Computed values

m-phase ZrO<sub>2</sub> (P21/c) containing lanthanum at 12.5% and niobium at 12.5% of all cations (no applied stress, one SQS realization with cell contents Zr<sub>24</sub>La<sub>4</sub>Nb<sub>4</sub>O<sub>64</sub>) was studied in r2SCAN meta-GGA (remark: not checked against measurements), where its shortest edge of the pseudocubic cell equals 5.214 Å, its middle edge of the pseudocubic cell equals 5.236 Å and its longest edge of the pseudocubic cell equals 5.443 Å. Within r2SCAN meta-GGA, (Al, Ce)-codoped Pbcn HfO<sub>2</sub> with 6.25% Al and 3.12% Ce on the cation sublattice and 1.56% compensating vacancies on the O sublattice (no applied stress, one SQS realization with cell contents Hf<sub>29</sub>Al<sub>2</sub>CeO<sub>63</sub>) (remark: not checked against measurements) is found to have a shortest edge of the pseudocubic cell of 4.922 Å, a middle edge of the pseudocubic cell of 5.195 Å and a longest edge of the pseudocubic cell of 5.685 Å. cation-anion co-doped ZrO<sub>2</sub> (La on 12.5% of metal sites, F on 6.25% of anion sites) in the antipolar orthorhombic Pbca phase (no applied stress, one SQS realization with cell contents Zr<sub>28</sub>La<sub>4</sub>O<sub>60</sub>F<sub>4</sub>) was studied in DFT-LDA (remark: not checked against measurements), where its shortest edge of the pseudocubic cell equals 5.082 Å, its middle edge of the pseudocubic cell equals 5.132 Å and its longest edge of the pseudocubic cell equals 5.263 Å. Within HSE06 hybrid DFT, the tetragonal P42/nmc phase of Hf<sub>0.5</sub>Zr<sub>0.5</sub>O<sub>2</sub> with Si on 3.12% of the cation sublattice and charge-uncompensated vacancies on 1.56% of the O sublattice (no applied stress, one SQS realization with cell contents Zr<sub>16</sub>Hf<sub>15</sub>SiO<sub>63</sub>) (remark: not checked against measurements) is found to have a shortest edge of the pseudocubic cell of 5.058 Å, a middle edge of the pseudocubic cell of 5.060 Å and a longest edge of the pseudocubic cell of 5.185 Å. Ba:HfO<sub>2</sub> in the antipolar Pbca phase, 3.12 cation% Ba, with compensating V_O on 1.56% of O sites (-2% biaxial strain relative to the polar phase's (111) plane, lowest-energy orientation for this phase, one Hf<sub>31</sub>BaO<sub>63</sub> SQS cell) was studied in DFT (PBEsol) (remark: not checked against measurements), where its shortest edge of the pseudocubic cell equals 4.967 Å, its middle edge of the pseudocubic cell equals 5.046 Å and its longest edge of the pseudocubic cell equals 5.202 Å. Within r2SCAN meta-GGA, tetragonal (P42/nmc) HfO2 with Ce on 6.25% of the cation sites (clamped to the polar phase's (001) plane at -1% biaxial strain, in its own lowest orientation, one quasi-random Hf30Ce2O64 cell) (remark: not checked against measurements) is found to have a shortest edge of the pseudocubic cell of 5.007 Å, a middle edge of the pseudocubic cell of 5.107 Å and a longest edge of the pseudocubic cell of 5.216 Å. Ti-substituted HfO<sub>2</sub> (monoclinic, P21/c) with a Ti cation fraction of 6.25% (-1% biaxial strain relative to the polar phase's (001) plane, lowest-energy orientation for this phase, one Hf<sub>30</sub>Ti<sub>2</sub>O<sub>64</sub> SQS cell) was studied in DFT-LDA (remark: not checked against measurements), where its shortest edge of the pseudocubic cell equals 4.908 Å, its middle edge of the pseudocubic cell equals 5.118 Å and its longest edge of the pseudocubic cell equals 5.232 Å. Within r2SCAN meta-GGA, orthorhombic antipolar ZrO<sub>2</sub> (space group No. 61, Pbca) containing tin on 12.5% of its cation sites (no applied stress, one SQS realization with cell contents Zr<sub>28</sub>Sn<sub>4</sub>O<sub>64</sub>) (remark: not checked against measurements) is found to have a shortest edge of the pseudocubic cell of 5.041 Å, a middle edge of the pseudocubic cell of 5.093 Å and a longest edge of the pseudocubic cell of 5.259 Å. Within DFT-LDA, tetragonal (P42/nmc) ZrO2 with Ba on 6.25% of the cation sites and W on 6.25% of the cation sites (stress-free, one quasi-random Zr28Ba2W2O64 cell) (remark: not checked against measurements; the tetragonal cell is distorted, and is tetragonal only on average) is found to have a shortest edge of the pseudocubic cell of 5.087 Å, a middle edge of the pseudocubic cell of 5.118 Å and a longest edge of the pseudocubic cell of 5.158 Å. tetragonal (P42/nmc) Hf0.5Zr0.5O2 with Ce on 6.25% of the cation sites (clamped to the polar phase's (111) plane at +3% biaxial strain, in its own lowest orientation, one quasi-random Hf15Zr15Ce2O64 cell) was studied in DFT-LDA (remark: not checked against measurements; the tetragonal cell is distorted, and is tetragonal only on average), where its shortest edge of the pseudocubic cell equals 5.076 Å, its middle edge of the pseudocubic cell equals 5.112 Å and its longest edge of the pseudocubic cell equals 5.203 Å. monoclinic (P21/c) ZrO2 with S on 3.12% of the anion sites (stress-free, Zr32O62S2 cell) was studied in r²SCAN+rVV10 (remark: not checked against measurements), where its shortest edge of the pseudocubic cell equals 5.143 Å, its middle edge of the pseudocubic cell equals 5.244 Å and its longest edge of the pseudocubic cell equals 5.288 Å. the P21/c monoclinic phase of HfO<sub>2</sub> with In dopants at 12.5% of cation sites and charge-neutralizing O vacancies at 3.12% of sites (no applied stress, one SQS realization with cell contents Hf<sub>28</sub>In<sub>4</sub>O<sub>62</sub>) was studied in DFT (PBEsol) (remark: not checked against measurements), where its shortest edge of the pseudocubic cell equals 5.132 Å, its middle edge of the pseudocubic cell equals 5.166 Å and its longest edge of the pseudocubic cell equals 5.298 Å. Si-doped monoclinic Hf<sub>0.5</sub>Zr<sub>0.5</sub>O<sub>2</sub> (P21/c) with 6.25% of cation sites doped and uncompensated O vacancies on 1.56% of O sites (no applied stress, one SQS realization with cell contents Hf<sub>15</sub>Zr<sub>15</sub>Si<sub>2</sub>O<sub>63</sub>) was studied in HSE06 hybrid DFT (remark: not checked against measurements), where its shortest edge of the pseudocubic cell equals 5.111 Å, its middle edge of the pseudocubic cell equals 5.133 Å and its longest edge of the pseudocubic cell equals 5.345 Å. the P21/c monoclinic phase of Hf<sub>0.5</sub>Zr<sub>0.5</sub>O<sub>2</sub> with Sm dopants at 12.5% of cation sites and charge-neutralizing O vacancies at 3.12% of sites (no applied stress, one SQS realization with cell contents Hf<sub>14</sub>Zr<sub>14</sub>Sm<sub>4</sub>O<sub>62</sub>) was studied in r2SCAN meta-GGA (remark: not checked against measurements), where its shortest edge of the pseudocubic cell equals 5.191 Å, its middle edge of the pseudocubic cell equals 5.243 Å and its longest edge of the pseudocubic cell equals 5.348 Å. Within r²SCAN+rVV10, antipolar orthorhombic (Pbca) HfO2 with La on 6.25% of the cation sites and W on 3.12% of the cation sites (stress-free, one quasi-random Hf29La2WO64 cell) (remark: not checked against measurements) is found to have a shortest edge of the pseudocubic cell of 5.033 Å, a middle edge of the pseudocubic cell of 5.085 Å and a longest edge of the pseudocubic cell of 5.244 Å. polar orthorhombic (Pca21) Hf0.5Zr0.5O2 with Mg on 3.12% of the cation sites and compensating vacancies on 1.56% of the O sites (clamped to the polar phase's (111) plane at +3% biaxial strain, in its own lowest orientation, one quasi-random Zr16Hf15MgO63 cell) was studied in DFT (PBEsol) (remark: not checked against measurements), where its shortest edge of the pseudocubic cell equals 5.100 Å, its middle edge of the pseudocubic cell equals 5.108 Å and its longest edge of the pseudocubic cell equals 5.303 Å.